Simulation summary

DFT (LDA) run on InHgAsSe (Cm, no. 8) finished: average volume per atom = 27.5 Å³ per atom
DFT-HSE06 run on ScHg2CuSe4 (I-4, no. 82) (remark: doubtful) finished: directional harmonic mean hole mass ⟨1/m_h*⟩⁻¹ = 1.377 m0